Q: What does DD-PBE0 on HSE06 geometries give for silicon-site beryllium (Be(Si)) in 4H-SiC (4H polytype, charge 0, spin 1, on the hexagonal site of Si, about Cs symmetry, nucleus: Si with 4 C at 1.87 to 1.90 Å, 1.87 Å from the atom with the most spin, mean of 2 alike, the higher in isotropic coupling's size of 2 such) (remark: the isotropic part lacks core polarization)?
A: The ²⁹Si isotropic hf coupling (Axx + Ayy + Azz)/3 is 11.2 MHz and the b(²⁹Si) (A∥ = a + 2b) is -0.95 MHz.